Simulation summary

According to r2SCAN, CoPt3Ni2 (space group C2/m) (remark: doubtful: the cells may be in different spin or electronic states, so their differences needn't come from the stated change) has a density of states within about 0.4 eV of the Fermi level of 0.960 states/eV per atom and a spin polarisation near the Fermi level of -61.69 %.

At the rev-vdW-DF2 level, Ag5Cu (space group P-3m1) shows a density of states within about 0.4 eV of the Fermi level of 0.255 states/eV per atom.

According to HSE06, TbTlSe2 (space group R-3m) has a magnetic moment of 1.50 μB per atom.

At the r2SCAN level, WPtCu (space group P4/nmm) shows a formation energy of -0.16 eV per atom.

At the LAK level, the (100) facet of Ru2GeSi (space group P21) (9.5 Å thick film) (remark: doubtful: it includes the strain energy of another functional's geometry) shows a surface energy of 1.66 J/m².

According to HISS, the (100) surface of In2GaTe2Se (space group I4mm) (4.2 Å film) has a calculated band gap of 0.00 eV.

At the rev-vdW-DF2 level, neutral V_Bi in Ba3Bi4O12 (space group Im-3) (periodic cell with 38 atoms) shows a density of states within about 0.4 eV of the Fermi level of 0.631 states/eV per atom.

At the PBEsol level, MnGaGe (space group P4/nmm) shows a density of states within about 0.4 eV of the Fermi level of 0.590 states/eV per atom, a spin polarisation near the Fermi level of -39.09 % and a largest spin moment on one atom of 1.787 μB. As measured, it has an ordered moment of 1.66 μB (Cu2Sb type, for Mn, M(I) site).

At the r2SCAN level, the (010) surface of Sc3SiTe2 (space group C2/m) (6.0 Å film) shows a surface energy of 1.46 J/m².

At the SCAN level, Cs2SiH6 (space group Fm-3m) shows an electron effective mass of 0.44 electron masses.

According to r2SCAN, a (100) film of MgPt2In (about 8 Å thick ({110} on the underlying tetragonal axes)) (remark: doubtful) has a density of states within about 0.2 eV of the Fermi level of 0.399 states/eV per atom.

At the DD-RSH-CAM level, Zn_Mg in MgPtO3 (space group R3c) (1 in every 8 substituted) shows a calculated widest gap near the Fermi level of 3.062 eV and a calculated gap between filled and empty levels of 3.062 eV.

According to r2SCAN, neutral K_i in KCr5S8 (space group C2/m) (periodic cell with 28 atoms) (remark: not the ground state) has a largest shift of a host atom of 1.344 Å.

According to HSE06, Sc_Ti (site 2 of 2) in Ti2WMoC3 (space group P1) (1 in every 8 substituted) (remark: doubtful: it includes the strain energy of another functional's geometry) has a substitution energy of 0.80 eV.

At the r2SCAN level, Ga4NAs2Sb (space group Fmm2) shows a volume of 20.5 Å³ per atom.

According to PBEsol+DMFT, the (0001) facet of Co4Ni3 (space group P63/m) (4.0 Å thick film) has a largest lasting moment of a d shell in the paramagnet of 1.223 μB, a largest instantaneous moment of a d shell of 1.749 μB and a mass enhancement of the quasiparticles of 3.032.

According to r2SCAN, K5AuI4 (space group I4/mmm) has a calculated widest gap near the Fermi level of 3.368 eV and a calculated gap between filled and empty levels of 3.368 eV.

According to optB88-vdW, neutral V_Si (next to 1 Mo, 5 Si and 4 Ti) in TiWMo2Si8 (space group P4/mmm) (48-atom supercell, referenced to the pure elements) (remark: doubtful: it includes the strain energy of another functional's geometry) has a formation energy of 2.06 eV.

At the HSE06 level, the (101) facet of YbPb (space group P4/mmm) (11.0 Å thick film) (remark: doubtful: it includes the strain energy of another functional's geometry) shows a surface energy of 0.55 J/m².

At the N12 level, the (100) facet of AgCuAl2Te4 (space group I-42m) (6.1 Å thick film) shows an ionization energy of 4.81 eV.

According to SG4, Pt8Cu (space group I4/mmm) has a density of states within about 0.4 eV of the Fermi level of 1.337 states/eV per atom.

According to PBEsol, Co7Ni2 (space group P-31m) has a lowest optical phonon at the zone centre (negative if imaginary) of 132.7 cm⁻¹.

According to PET-OMat-S (machine-learned potential), Co2AlSi (space group P4/mmm) has a bulk modulus of 190 GPa.

According to r2SCAN, neutral V_Cr in CrMn2Al (space group P4/mmm) (periodic cell with 32 atoms) (remark: doubtful) has a density of states within about 0.4 eV of the Fermi level of 0.569 states/eV per atom, a spin polarisation near the Fermi level of -20.14 %, a net spin moment of the cell of 37.31 μB and a largest spin moment on one atom of 3.850 μB.